{"formula": "TaZr₄N₄ (001) surface", "sg": "I4/m", "case": "t_film = 4.6 Å", "xc": "HSE06", "work function [eV]": 2.74}
{"formula": "PtHf₆P₂ (10-10) surface", "sg": "P-62m", "case": "t_film = 19.0 Å", "xc": "r2SCAN", "work function [eV]": 3.92}
{"formula": "Au₆SrSi (11-20) surface", "sg": "R-3m", "case": "t_film = 10.1 Å", "xc": "r2SCAN", "work function [eV]": 4.66}
{"formula": "Nb₅Ta₆ (001) surface", "sg": "C2/m", "case": "t_film = 6.2 Å", "xc": "HSE06", "work function [eV]": 3.67}
{"formula": "CoIrTa₄ (101) surface", "sg": "P4/mcc", "case": "t_film = 9.8 Å", "xc": "HISS", "work function [eV]": 4.55}
{"formula": "CaAs₂ (010) surface", "sg": "P2₁/m", "case": "t_film = 9.4 Å", "xc": "r2SCAN", "work function [eV]": 4.14}
{"formula": "NiPtFe₄ (110) surface", "sg": "Pmmm", "case": "t_film = 8.3 Å", "xc": "PBEsol", "work function [eV]": 5.03}
{"formula": "RbPdF6", "sg": "R-3m", "case": "(11-20) surface, 11.6 Å film", "xc": "HSE06", "work function [eV]": 9.96}